- Al1 As1 N2 Zr4 in No. 187, using the Ti₄AlAsN₂ cell parameters: r²SCAN calculated band gap Eg 0.00 eV
- Al2 As2 Ga1 In1 Sb2 in No. 6, -1.5% equibiaxial strain in (010): r²SCAN (remark: without LO-TO splitting) maximum zone-center phonon frequency (no LO-TO splitting) 368 1/cm
- Al1 As3 B1 In1 in No. 31, using the InAlBP₃ cell parameters: HSE03 calculated direct gap Eg,dir 0.587 eV
- PtAlF6 in C2/m: rVV10 (remark: without LO-TO splitting) maximum zone-center phonon frequency (no LO-TO splitting) 633 1/cm
- MoAlSi in P3212: r²SCAN volume per atom 14.2 Å³ per atom
- Ti1 W3 in No. 223: r²SCAN bulk elastic modulus 257 GPa
- Mg1 N1 Y3 in No. 47: GGA-PBEsol minimum optical phonon frequency ω_min at the Γ point (imaginary modes negative) 106.1 1/cm, electron-phonon coupling strength λ 0.342, electron mean free path λ (300 K) 5.105 nm
- delafossite AgAlO2 in R-3m: GGA-PBEsol minimum optical phonon frequency ω_min at the Γ point (imaginary modes negative) 98.60 1/cm, average lattice thermal conductivity at 300 K 43.92 W/(m K), lattice thermal conductivity κ⊥ (normal to c) at 300 K 46.67 W/(m K), c-axis lattice thermal conductivity at 300 K 38.41 W/(m K), average κL at 300 K (isotopically pure) 44.44 W/(m K)
- Ni3 O1 Se5 in No. 146: rVV10 D_calc 6.149 g cm⁻³, average distance from each atom to its closest neighbor 2.231 angstrom, cell parameter a 6.020 angstrom, cell length c 15.15 angstrom, average nearest-neighbor distance around O (CN = 3) 2.011 angstrom, average nearest-neighbor distance around Se (CN = 3) 2.421 angstrom
- Ca2In2S5 in P-3m1: rVV10 (remark: without LO-TO splitting) maximum zone-center phonon frequency (no LO-TO splitting) 392 1/cm
- Cu2In in Cmcm: MACE-MPA-0 (machine-learned potential) volume per atom 15.5 Å³ per atom
- Sn1 Ta1 V2 in No. 63: r²SCAN calculated band gap Eg 0.00 eV
- As2 Sr1 in No. 11: PET-OMat-S (machine-learned potential) (remark: without LO-TO splitting) maximum zone-center phonon frequency (no LO-TO splitting) 222 1/cm
- LaPtSb in P3m1: GGA-PBEsol minimum optical phonon frequency ω_min at the Γ point (imaginary modes negative) 46.75 1/cm, phonon-limited basal-plane resistivity at 300 K 46.40 μΩ cm, c-axis resistivity due to electron-phonon scattering at 300 K 43.66 μΩ cm, electron-phonon coupling strength λ 0.298, electron mean free path λ (300 K) 7.300 nm
- BaAu2PbTe4 in I222, on the lattice of BaAu2GeTe4: HSE calculated band gap Eg 0.00 eV
- InGa2Al3P6 in Pmm2: GFN1-xTB (tight binding) bulk elastic modulus 71 GPa